First-principles data

With r2SCAN, we obtain for the Mn_{Cr} defect in Mo3CrN4 (P-6m2) (1 out of 4) (remark: doubtful) a total spin magnetic moment of the cell of 5.468 μ_B.

With PBEsol, we obtain for Si substituting for N in ScGaN2 (R-3m) (1 in 14) (remark: doubtful) a total spin magnetic moment of the cell of 0.312 μ_B and a largest on-site spin moment of 0.045 μ_B.

Calculations on the P_{O} defect in portlandite CaH2O2 (1 out of 12) with revPBE+D3(BJ) yield a total spin magnetic moment of the cell of 1 μ_B and a largest on-site spin moment of 0.723 μ_B.

Calculations on the neutral V_{Ni} defect (site 2 of 2) in Cs2Ni3Se4 (Fmmm) (36-atom simulation cell) with PBE (remark: doubtful: the moment doesn't fit the electron count, so bands are partly filled on this k-mesh) yield a total spin magnetic moment of the cell of 1.475 μ_B and a largest on-site spin moment of 0.139 μ_B.

With PBEsol, we obtain for a neutral Zn vacancy (site 2 of 2) in Zn2SnGeO6 (R3) (40-atom cell) a total spin magnetic moment of the cell of 1.997 μ_B and a largest on-site spin moment of 0.180 μ_B.

With PBE, we obtain for a neutral W vacancy in WMoO6 (P4cc) (32-atom cell) a total spin magnetic moment of the cell of 6 μ_B and a largest on-site spin moment of 1.331 μ_B.

Calculations on a neutral N vacancy (next to 3 B) in SbBN2 (P-3m1) (32-atom cell) with rev-vdW-DF2 (remark: doubtful: the moment doesn't fit the electron count, so bands are partly filled on this k-mesh) yield a total spin magnetic moment of the cell of 0.500 μ_B and a largest on-site spin moment of 0.070 μ_B.

With PBEsol, we obtain for the neutral V_{Cr} defect in L21 CrFe2Al (32-atom simulation cell) a total spin magnetic moment of the cell of 0.021 μ_B and a largest on-site spin moment of 0.007 μ_B.

With revPBE, we obtain for the Ru_{Co} defect in TiCoSi (P-62m) (16.7% Ru-doped) (remark: doubtful) a total spin magnetic moment of the cell of 0.031 μ_B.

Calculations on N substituting for O (next to 2 Ge and 1 Si) in GeSiO4 (Cmmm) (under -1% of biaxial strain in the (001) plane ({001} on the underlying tetragonal axes), 6.25% N) with PBEsol yield a total spin magnetic moment of the cell of 0.999 μ_B.

With PBE, we obtain for In substituting for Mn in β-Mn2V2O7 (C2/m) (1 in 6) a total spin magnetic moment of the cell of 26 μ_B and a largest on-site spin moment of 4.234 μ_B.

With LDA, we obtain for AlSn7Te8 (I4/mmm) (well-separated dopants) (remark: doubtful) a total spin magnetic moment of the cell of 0.192 μ_B, a largest on-site spin moment of 0.064 μ_B and a pairwise interaction energy ΔE_int (positive = repulsive) of 0.380 eV.

With LDA, we obtain for the neutral V_{Cd} defect (next to 3 S and 1 Se) in Cd4SSe2Te (P3m1) (32-atom simulation cell) (remark: doubtful) a total spin magnetic moment of the cell of 0.185 μ_B and a largest on-site spin moment of 0.050 μ_B.

With PBE, we obtain for the As_{S} defect (site 1 of 3) in HgS (P6_3mc) (1 out of 18) (remark: doubtful: the moment doesn't fit the electron count, so bands are partly filled on this k-mesh) a total spin magnetic moment of the cell of 0.540 μ_B and a largest on-site spin moment of 0.068 μ_B.

Calculations on the As_{Se} defect in HfZr2S5Se (P3m1) (1 out of 4) with optB86b-vdW (remark: doubtful: the moment doesn't fit the electron count, so bands are partly filled on this k-mesh) yield a total spin magnetic moment of the cell of 0.549 μ_B and a largest on-site spin moment of 0.118 μ_B.

Calculations on a vanadium-on-Zn substitution in Cd2ZnSeTe2 (Imm2) (1 out of 5) with PBEsol (remark: doubtful: the moment doesn't fit the electron count, so bands are partly filled on this k-mesh) yield a total spin magnetic moment of the cell of 2.813 μ_B and a largest on-site spin moment of 2.203 μ_B.

With PBEsol, we obtain for Pb substituting for In in a sheet of InGaSe2 (1 in 9) (remark: doubtful) a total spin magnetic moment of the cell of 0.500 μ_B and a largest on-site spin moment of 0.074 μ_B.

With r2SCAN+rVV10, we obtain for a neutral Sn vacancy (site 1 of 2) in HfSn3O8 (C222) (36-atom cell) a total spin magnetic moment of the cell of 4 μ_B and a largest on-site spin moment of 0.757 μ_B.

With LDA, we obtain for the neutral V_{H} defect in B1 RbH (32-atom simulation cell) a total spin magnetic moment of the cell of 1 μ_B and a largest on-site spin moment of 0.168 μ_B.

Calculations on a neutral O vacancy (site 4 of 8) in HfTi2VO8 (Pm) (24-atom cell) with r2SCAN+D3(BJ) yield a total spin magnetic moment of the cell of 4 μ_B and a largest on-site spin moment of 1.315 μ_B.

Calculations on Si substituting for As in Al3NAs2 (I-4m2) (1 in 10) with r2SCAN0 (remark: doubtful) yield a total spin magnetic moment of the cell of 0.248 μ_B and a largest on-site spin moment of 0.049 μ_B.

With WC, we obtain for a neutral Al vacancy in GaAlP2 (P3m1) (36-atom cell) a total spin magnetic moment of the cell of 1.058 μ_B and a largest on-site spin moment of 0.151 μ_B.

Calculations on the O_{N} defect (next to 1 Al and 4 Sc) in ScAl2N3 (P-3m1) (1 out of 18) with PBE (remark: doubtful: the moment doesn't fit the electron count, so bands are partly filled on this k-mesh) yield a total spin magnetic moment of the cell of 0.750 μ_B and a largest on-site spin moment of 0.051 μ_B.

Calculations on B substituting for Si in SiO2 (Fddd) (1 in 12) with PBE yield a total spin magnetic moment of the cell of 1 μ_B and a largest on-site spin moment of 0.263 μ_B.

With PW91, we obtain for the I_{Se} defect in pyrite-type CdSe2 (1 out of 16) a total spin magnetic moment of the cell of 1 μ_B and a largest on-site spin moment of 0.262 μ_B.

With LAK, we obtain for In substituting for Cd in CdPtF6 (R-3) (1 in 4) (remark: doubtful) a total spin magnetic moment of the cell of 1 μ_B.

With PBE, we obtain for the Al_{Sn} defect in a sheet of ZnSnBr6 (1 out of 4) a total spin magnetic moment of the cell of 1 μ_B and a largest on-site spin moment of 0.081 μ_B.

With PBE, we obtain for the Cd_{La} defect in CsLaS2 (R-3m) (1 out of 7) a total spin magnetic moment of the cell of 1 μ_B and a largest on-site spin moment of 0.154 μ_B.

Calculations on a vanadium-on-Sn substitution in ordered Sn0.5Ge0.5O2 (Cmmm) (1 out of 4) with PBEsol+U yield a total spin magnetic moment of the cell of 1.001 μ_B and a largest on-site spin moment of 1.023 μ_B.

With PBEsol+D3, we obtain for B substituting for Si (site 1 of 2) in Mg4SnGeSi2N8 (P1) (1 in 4) a total spin magnetic moment of the cell of 1 μ_B and a largest on-site spin moment of 0.334 μ_B.

With PBEsol, we obtain for the neutral V_{Al} defect (site 1 of 2) in InGa3Al2Sb6 (P3m1) (36-atom simulation cell) (remark: doubtful: the moment doesn't fit the electron count, so bands are partly filled on this k-mesh) a total spin magnetic moment of the cell of 0.556 μ_B and a largest on-site spin moment of 0.058 μ_B.

Calculations on the neutral V_{Ag} defect in AgCrS2 (R3m) (biaxially strained by -2% in the (0001) plane, cell of 28 atoms) with LAK yield a total spin magnetic moment of the cell of 20 μ_B and a largest on-site spin moment of 2.969 μ_B.